Computed values

hybrid DFT (HSE06) gives the (11-20) surface of KBiTe2 in R-3m (4.5 Å film) a surface formation energy of 0.17 J/m².

DFT-LDA gives a (101̄0) slab of trigonal Mo₂CoNi₂Si₄ in P3̄m1, trigonal (6.5 Å thick) (remark: doubtful: it includes the strain energy of another functional's geometry) a surface formation energy of 2.17 J/m².

DFT (r2SCAN) predicts that SrCa3Pd4P4 in Pmm2 has a density of states within about 0.4 eV of the Fermi energy of 0.399 states/eV per atom, a Poisson's ratio νH in the Hill approximation of 0.319, a longitudinal sound velocity vl (polycrystalline) of 5.067 km/s, a speed of sound (shear waves, polycrystal) of 2.611 km/s and an elastic-constant Debye temperature TD of 318.4 K.

DFT (r2SCAN) predicts that La substituting for Hf in HfNb3O6 in R-3 (1 in 4) (remark: doubtful: two programs disagree under PBEsol) has a substitution energy E_sub of 1.77 eV.